## Cu64N (No. 225), ISPIN = 1
r2SCAN meta-GGA results
density: 9.13 g/cm^3
cohesive energy of the solid: 3.88 eV/atom
DOS at the Fermi level: 0.222 per eV per atom

## Ba3ZnNb2O9 (P-3m1)
r2SCAN meta-GGA results
density: 6.50 g/cm^3
energy relative to competing phases: -24 meV per atom
cohesive energy of the solid: 6.08 eV/atom
measured: density 6.511 g/cm³ (1:2 ordered hexagonal perovskite, theoretical density from lattice parameters)

## InAgZr (No. 216)
r2SCAN meta-GGA results
density: 7.69 g/cm^3
energy relative to competing phases: 135 meV per atom
cohesive energy of the solid: 3.81 eV/atom

## Pt4Ge (No. 65)
r2SCAN meta-GGA results
density: 17.60 g/cm^3
energy relative to competing phases: 17 meV per atom
cohesive energy of the solid: 5.56 eV/atom
DOS at the Fermi level: 0.47 per eV per atom

## nickeline (nickel arsenide) (No. 194)
r2SCAN+rVV10 results
density: 7.95 g/cm^3
energy relative to competing phases: 6 meV per atom
cohesive energy of the solid: 4.30 eV/atom
DOS at the Fermi level: 0.46 per eV per atom
measured: density 7.78 g/cm³ (nickeline, specific gravity)

## IrLaO4 (No. 14)
r2SCAN meta-GGA results
density: 8.24 g/cm^3
energy relative to competing phases: 37 meV per atom
cohesive energy of the solid: 5.79 eV/atom
DOS at the Fermi level: 0.25 per eV per atom

## Gd2NCl3 (No. 2)
r2SCAN meta-GGA results
density: 5.01 g/cm^3
energy relative to competing phases: 9 meV per atom
cohesive energy of the solid: 5.20 eV/atom

## hexagonal GeSb4Te7 (P-3m1)
optB86b-vdW results
density: 6.38 g/cm^3
energy relative to competing phases: 0 meV per atom
measured: density 6.503 g/cm³ (trigonal, calculated from lattice parameters)

## InTi7O16 (Immm)
r2SCANh results
density: 4.58 g/cm^3
energy relative to competing phases: 89 meV per atom

## SnCd7Rb24I40 (No. 119)
HSEsol results
density: 4.23 g/cm^3
energy relative to competing phases: 28 meV per atom

## Ti2In2N (R-3m)
DFT (PBEsol) results
density: 6.98 g/cm^3
energy relative to competing phases: 43 meV per atom
DOS at the Fermi level: 0.57 per eV per atom

## Rh16Pt7Cu (Cm)
r2SCAN meta-GGA results
density: 15.09 g/cm^3
energy relative to competing phases: 28 meV per atom
cohesive energy of the solid: 5.46 eV/atom
DOS at the Fermi level: 1.50 per eV per atom

## Mg2GdCa (No. 225)
r2SCAN+rVV10 results
density: 3.49 g/cm^3
energy relative to competing phases: 23 meV per atom
cohesive energy of the solid: 2.61 eV/atom
DOS at the Fermi level: 0.54 per eV per atom

## Hg2BeTe3 (Cc)
r2SCAN meta-GGA results
density: 7.21 g/cm^3
energy relative to competing phases: 23 meV per atom
cohesive energy of the solid: 2.19 eV/atom

## ReWV2 (No. 225)
r2SCAN meta-GGA results
density: 13.92 g/cm^3
energy relative to competing phases: 15 meV per atom
cohesive energy of the solid: 6.51 eV/atom
DOS at the Fermi level: 0.43 per eV per atom

## CdPt4Pd4 (No. 139)
r2SCAN meta-GGA results
density: 15.76 g/cm^3
energy relative to competing phases: 12 meV per atom
cohesive energy of the solid: 4.62 eV/atom
DOS at the Fermi level: 1.13 per eV per atom

## Al9Nb3Ti4 (No. 123)
r2SCAN meta-GGA results
density: 4.57 g/cm^3
energy relative to competing phases: 47 meV per atom
cohesive energy of the solid: 4.80 eV/atom
DOS at the Fermi level: 0.60 per eV per atom

## Al5Mn (No. 167)
r2SCAN meta-GGA results
density: 3.51 g/cm^3
energy relative to competing phases: 49 meV per atom
cohesive energy of the solid: 3.64 eV/atom
DOS at the Fermi level: 0.41 per eV per atom

## Cu3Pd4La2 (No. 12)
r2SCAN meta-GGA results
density: 9.31 g/cm^3
energy relative to competing phases: 69 meV per atom
cohesive energy of the solid: 4.52 eV/atom
DOS at the Fermi level: 0.50 per eV per atom

## HfCa6O8 (No. 225)
r2SCAN meta-GGA results
density: 4.20 g/cm^3
energy relative to competing phases: 12 meV per atom
cohesive energy of the solid: 6.12 eV/atom

## Ti5TaC3 (C2/m)
r2SCAN meta-GGA results
density: 6.33 g/cm^3
energy relative to competing phases: 53 meV per atom
cohesive energy of the solid: 6.73 eV/atom
DOS at the Fermi level: 0.72 per eV per atom

## GeAsSe (Pnna)
r2SCAN+D4 results
density: 4.83 g/cm^3
energy relative to competing phases: -23 meV per atom
measured: density 5.03 g/cm³ (X-ray density, X-ray diffraction)

## Zn16MgTl15Li16S32 (No. 1)
r2SCANh results
density: 5.21 g/cm^3
energy relative to competing phases: 67 meV per atom

## Bi8In2Pd30O (No. 123), ISPIN = 1
r2SCAN meta-GGA results
density: 12.29 g/cm^3
cohesive energy of the solid: 3.90 eV/atom
DOS at the Fermi level: 0.386 per eV per atom